{"compound": "wurtzite GaN", "space_group": "P63mc", "system": "Si on Ga's site next to a vacancy of Ga, charge -1, spin 1/2, about C1 symmetry, nucleus: N with 3 Ga at 1.92 to 1.93 Å, with the most spin", "method": "PBEsol on HSE06 geometries", "isotropic hyperfine parameter A_iso of ¹⁴N [MHz]": 23.0, "axial part b of the ¹⁴N hyperfine interaction (A∥ = a_iso + 2b) [MHz]": 27.6, "¹⁴N nuclear quadrupole coupling constant [MHz]": 2.11, "integrated spin magnetization in the atom's Voronoi volume [electrons]": 0.610}
{"compound": "beta-Si3N4", "system": "Sb_Si, charge 0, spin 1/2, about Cs symmetry, nucleus: N with 2 Si at 1.70 to 1.71 Å and 1 Sb at 1.99 Å, 1.99 Å from the atom with the most spin", "method": "DD-PBE0 on HSE06 geometries", "remark": "this charge is never the stable one", "isotropic hyperfine parameter A_iso of ¹⁴N [MHz]": 30.1, "axial part b of the ¹⁴N hyperfine interaction (A∥ = a_iso + 2b) [MHz]": 3.79, "¹⁴N nuclear quadrupole coupling constant [MHz]": -2.67, "integrated spin magnetization in the atom's Voronoi volume [electrons]": 0.070}
{"compound": "Si2N2O", "space_group": "Cmc21", "system": "B on Si's site, charge +1, spin 1, about C1 symmetry, nucleus: N with 1 B at 1.65 Å and 2 Si at 1.80 to 1.82 Å, 2.66 Å from the atom with the most spin", "method": "PBEsol on HSE06 geometries", "isotropic hyperfine parameter A_iso of ¹⁴N [MHz]": 6.70, "axial part b of the ¹⁴N hyperfine interaction (A∥ = a_iso + 2b) [MHz]": 11.9, "¹⁴N nuclear quadrupole coupling constant [MHz]": 1.46, "integrated spin magnetization in the atom's Voronoi volume [electrons]": 0.510}
{"compound": "2H-AlN", "system": "Vac_Al-O_N pair, charge 0, spin 1, about Cs symmetry, nucleus: N with 3 Al at 1.82 to 1.83 Å, 3.36 Å from the atom with the most spin", "method": "DD-PBE0 on HSE06 geometries", "isotropic hyperfine parameter A_iso of ¹⁴N [MHz]": 10.0, "axial part b of the ¹⁴N hyperfine interaction (A∥ = a_iso + 2b) [MHz]": 5.86, "¹⁴N nuclear quadrupole coupling constant [MHz]": 1.43, "integrated spin magnetization in the atom's Voronoi volume [electrons]": 0.243}